Calculated properties

* In3Al2GaS6, isolated sheet: DFT (PBE) (remark: doubtful: it includes the strain energy of another functional's geometry) alloy formation energy referenced to the corresponding InGaS2 and InAlS2 sheets -5.304 meV atom⁻¹